MgAl2Se4 [I-42m] by EV93 (remark: doubtful) → hole mass (harmonic mean over directions) 1.062 m_e
NaSrScF6 [P312] by DFT-PBEsol (remark: doubtful) → hole mass (harmonic mean over directions) 7.069 m_e
WRu₂Si [P4/mmm, tetragonal] by PET-OMAD-S (machine-learned potential) → bulk modulus 288 GPa
MoCu [Pmma] by DFT-r2SCAN → volume 13.6 Å³/atom